First-principles data

1. quartz (SiO2) (space group P3221): r²SCAN energy separation between the two highest valence bands 0.05 eV
2. RaPa2S6 (space group P-31m): r²SCAN+rVV10 energy separation between the two highest valence bands 0.40 eV
3. CsTlBr4 (space group P212121): r²SCAN+rVV10 energy separation between the two highest valence bands 0.00 eV
4. Cs2Hg2PdCl8 (space group C2/m): r²SCAN+rVV10 energy separation between the two highest valence bands 0.00 eV
5. YAgP2S6 (space group P-31c): r²SCAN+rVV10 energy separation between the two highest valence bands 0.00 eV
6. HfSi2O6 (space group C2/c): r²SCAN energy separation between the two highest valence bands 0.00 eV
7. Fr2ZnGe (space group Cmcm): r²SCAN energy separation between the two highest valence bands 0.86 eV
8. BiCdSe2Br (space group C2/m): r²SCAN+rVV10 energy separation between the two highest valence bands 0.05 eV
9. AgScP2O7 (space group P21/c): r²SCAN energy separation between the two highest valence bands 0.00 eV
10. CuHg2AlTe4 (space group Pmn21): r²SCAN+rVV10 energy separation between the two highest valence bands 0.01 eV
11. Na4SrAs2 (space group R-3m): r²SCAN+rVV10 energy separation between the two highest valence bands 0.00 eV
12. Ba2OS (space group Pmn21): r²SCAN+rVV10 energy separation between the two highest valence bands 0.00 eV
13. ordered NaSr0.5Ca0.5Cl3 (space group R3): r²SCAN+rVV10 energy separation between the two highest valence bands 0.00 eV
14. CsReO2Cl4 (space group P21/c): r²SCAN energy separation between the two highest valence bands 0.00 eV
15. In2SnI2Br2 (space group C2/m): r²SCAN+rVV10 energy separation between the two highest valence bands 0.90 eV
16. BaAsSe3 (space group P21/c): r²SCAN+rVV10 energy separation between the two highest valence bands 0.00 eV
17. ilmenite-type CuVO3 (space group R-3): r²SCAN energy separation between the two highest valence bands 0.00 eV
18. LiTl3Cl6 (space group P21/c): r²SCAN+rVV10 energy separation between the two highest valence bands 0.00 eV
19. Ra2OCl2 (space group Ibam): r²SCAN+rVV10 energy separation between the two highest valence bands 0.00 eV
20. K3Cu3Ta2Se8 (space group C2/c): r²SCAN+rVV10 energy separation between the two highest valence bands 0.00 eV
21. ordered Sr0.5Ca0.5Se (space group P63/mmc): r²SCAN+rVV10 energy separation between the two highest valence bands 0.21 eV
22. MgTi2O5 (space group Cmc21): r²SCAN energy separation between the two highest valence bands 0.07 eV
23. Ba3ZrTa4O15 (space group P4/mbm): r²SCAN energy separation between the two highest valence bands 0.00 eV
24. Tl2ZrW3O12 (space group C2): r²SCAN energy separation between the two highest valence bands 0.02 eV
25. LaHoS3 (space group P21/m): r²SCAN energy separation between the two highest valence bands 0.07 eV
26. CsICl2 (space group R-3m): r²SCAN+rVV10 energy separation between the two highest valence bands 0.00 eV
27. Tm2CBrCl (space group P3m1): r²SCAN+rVV10 energy separation between the two highest valence bands 0.00 eV
28. CaPd(PO4)2 (space group P-3): r²SCAN energy separation between the two highest valence bands 0.18 eV
29. KBiMgBr6 (space group P312): r²SCAN+rVV10 energy separation between the two highest valence bands 0.27 eV
30. PbAl2S4 (space group Cccm): r²SCAN energy separation between the two highest valence bands 0.08 eV
31. Rb3TaTeSe3 (space group R3m): r²SCAN+rVV10 energy separation between the two highest valence bands 0.02 eV
32. Cs4PoSe (space group P4/mmm): r²SCAN+rVV10 energy separation between the two highest valence bands 0.00 eV